When the (010) CrMoW2N4 surface in Cm, #8 (film 7.1 angstroms in thickness) is calculated with DFT-PBE, the density of states within about 0.2 eV of the Fermi energy is 0.567 states/eV per atom, the electron spin polarization in an energy window around EF is -1.41 % and the maximum local spin moment is 1.600 Bohr magnetons.
When the (001) CrB-type TaB surface (film 4.7 angstroms in thickness) is calculated with WC, the density of states within about 0.2 eV of the Fermi energy is 0.384 states/eV per atom.
When NbCrN in P4/nmm is calculated with DFT-PBE, the density of states within about 0.2 eV of the Fermi energy is 0.395 states/eV per atom.
When the (100) CdPt2Sr2 surface in Immm, #71 (film 9.1 angstroms in thickness) is calculated with DFT-PBE, the density of states within about 0.2 eV of the Fermi energy is 0.466 states/eV per atom.